NaIrTl2H6 (sodium iridium thallium hydride) in P-3m1, no. 164 by HSE06 => computed band gap 2.78 eV
Ca-Mg-Cu compound CaMg6Cu6 in Immm, no. 71 by r2SCAN (remark: metallic, and in good metals electrons carry most of the heat) => Pugh's ratio B/G 2.20, longitudinal acoustic velocity 5.07 km s⁻¹, speed of sound (transverse waves) 2.70 km s⁻¹, average sound velocity 3.01 km s⁻¹, Debye temp. 351 K, minimum lattice thermal conductivity 0.89 W m-1 K-1
CsGeVF6 in P1 by HSE06 => computed band gap 3.77 eV
Nb-Ga-Sn compound Nb10Ga3Sn3 in Fmm2, no. 42 by r2SCAN => N(EF) including spin-orbit coupling 0.64 per eV per atom
Ba-Ni-Au compound Ba3NiAu in C2/m, no. 12 by r²SCAN+rVV10 => bulk modulus under hydrostatic loading 14.1 GPa
SrCrFeP2 (strontium chromium iron phosphide) in I-4m2, no. 119 by r2SCAN => density 4.58 g/cm3
SrCl2·2H2O in C2/c, no. 15 by r²SCAN+rVV10 => Pugh's ratio B/G 2.67, longitudinal acoustic velocity 4.32 km s⁻¹, speed of sound (transverse waves) 2.16 km s⁻¹, average sound velocity 2.42 km s⁻¹, Debye temp. 307 K, minimum lattice thermal conductivity 0.87 W m-1 K-1
Rb2MgTiS4 (rubidium magnesium titanium sulfide) in I-4, no. 82 by r²SCAN+rVV10 => mh* (ab plane) 5.1 m0, hole effective mass along the c axis 13 m0
CrPo2 in Pnnm, no. 58 by r²SCAN+rVV10 => EFG tensor eigenvalue Vzz for Cr -0.76 ×10²¹ V/m², EFG asymmetry parameter η at the Cr site 0.55, absolute value of the nuclear quadrupole coupling constant of chromium 2.77 MHz, highest Cr NQR frequency 1.45 MHz, EFG tensor eigenvalue Vzz for Po 73.3 ×10²¹ V/m², EFG asymmetry parameter η at the Po site 0.32
Sc3RuZn2 in Cmmm by r2SCAN => ρ × λ (worst axis) 31.2 ×10⁻¹⁶ Ω m²
Ti-Ir-Zn compound Ti2Ir9Zn in P4/mmm, no. 123 by r2SCAN => elastic constant C11 423 GPa, elastic constant C12 247 GPa, elastic constant C13 253 GPa, elastic constant C33 415 GPa, elastic constant C44 196 GPa, elastic constant C66 208 GPa
Ag-Al compound AgAl in P4/nmm, no. 129 by r2SCAN => interband ε2 at 3 eV 16, interband ε2 at 5 eV 2.7